First-principles data

Co4In3Mn (R-3m), (0001) in-plane biaxial strain of +0.5%; DFT-HSE06; computed E_gap: 0.00 eV